crystal & symmetry & case & method & 50% thermal conductivity accumulation frequency [cm^-1] & 90% thermal conductivity accumulation frequency [cm^-1] \\
\hline
La$_2$Al$_2$GeS$_8$ & Cmc2$_1$ & T = 600 K & DFT (r2SCAN) & 37 & 128 \\
LaRhO$_3$ & Pnma & T = 600 K & DFT (r2SCAN) & 66 & 211 \\